{"compound": "monoclinic Al2SSe2", "space_group": "Cc", "method": "GGA-PBEsol", "low-frequency dielectric constant": 9.5}